Computed values

Q: What does DFT-PBEsol give for the band of the bend of OH bonded to Si (mixed with the Si-O stretch of OH bonded to Si; motion of the slab's own bonds; 3 modes per cell) at the reacting site after the step O-H* + HfBr4 → O-HfBr3* + HBr on α-cristobalite SiO2(101) with 4.9 single silanols per nm² (1.6 nm² cell) (remark: not checked against measurements; the product may have lower forms; less sure, as it couples to atoms that were held)?
A: The I$_{IR}$ per cell (E ⊥ surface) is 140 km/mol.

Task: estimate the DFT-PBEsol result for the band of the Si-O stretch of OH bonded to Si (mixed with the bend of OH bonded to Si; motion of the slab's own bonds; the lower in wavenumber of 2 such; one mode per cell) at the reacting site after the step H2O(g) → OH* + H* (at the two atoms of one dimer (bare Si and bare Ge)) on otherwise H-covered Si(001)-2×1 (2.4 nm² cell) (remark: not checked against measurements; the product may have lower forms).
Answer: I$_{IR}$ per cell (E ⊥ surface) 86 km/mol